Simulation summary

compound; case; method; remark; isotropic hyperfine coupling constant A_iso of the 29Si nucleus with the most spin density, charge state 0 [MHz]
SiO2/Si(111) interface; Si dangling bond (backed by three Si, a centre of the Pb family) near the interface, 1.1 Å into the Si from interface 1; hybrid DFT (HSE06); "one site in one model; this method missed its lab check"; -295.7